DFT results

We ran r2SCAN+rVV10 on the Im-3m Cs(110)/R-3m TlBiS2(10-14) interface and found that its shortest nearest-neighbour distance across the interface is 3.26 Å and its interface dipole potential step ΔV is -1.41 eV.
We ran r2SCAN+rVV10 on the P63/mmc NiSb(10-11)/I-42m Cu2CdSiTe4(001) interface and found that its shortest nearest-neighbour distance across the interface is 2.42 Å and its interface dipole potential step ΔV is 0.263 eV.
We ran r2SCAN+rVV10 on the R-3c Ba3W2O9(01-12)/Pn-3m Cu2O(110) interface and found that its shortest nearest-neighbour distance across the interface is 1.84 Å.
When Fd-3m NdPt2(110) on Pnma YScO3(100) is calculated with r2SCAN+rVV10, the shortest nearest-neighbour distance across the interface is 2.08 Å and the interface dipole potential step ΔV is 0.169 eV.
We ran r2SCAN+rVV10 on Fd-3m Si(111) on C2/m NiPS3(001) and found that its shortest nearest-neighbour distance across the interface is 2.29 Å.
When the Pnma Ni2Si(101)/I-42d CdSnP2(110) interface is calculated with r2SCAN+rVV10, the shortest nearest-neighbour distance across the interface is 2.21 Å and the interface dipole potential step ΔV is 0.382 eV.
We ran r2SCAN+rVV10 on the Fm-3m Pt(110)/Fm-3m PbPo(110) interface, fit 2 and found that its shortest nearest-neighbour distance across the interface is 2.68 Å and its interface dipole potential step ΔV is 1.46 eV.
We ran r2SCAN+rVV10 on the P63/mmc NbSe2(0001)/Pnnm FeAs2(001) interface and found that its shortest nearest-neighbour distance across the interface is 2.32 Å and its interface dipole potential step ΔV is 1.26 eV.
When the P63/mmc ZrNi3(0001)/F-43m CdTe(111)B interface, fit 2 is calculated with r2SCAN+rVV10, the shortest nearest-neighbour distance across the interface is 2.44 Å and the interface dipole potential step ΔV is -0.453 eV.
When I4/mcm Fe2B(101) on Pna21 MgSiN2(100) is calculated with r2SCAN+rVV10, the shortest nearest-neighbour distance across the interface is 1.96 Å and the interface dipole potential step ΔV is 0.466 eV.
We ran r2SCAN+rVV10 on the I41/amd WB(001)/Pn-3m SiC2N4(100) interface and found that its shortest nearest-neighbour distance across the interface is 1.50 Å.
When the Fm-3m Co2FeAl(111)/R-3m SmSI(0001) interface is calculated with r2SCAN+rVV10, the shortest nearest-neighbour distance across the interface is 2.69 Å and the interface dipole potential step ΔV is 0.179 eV.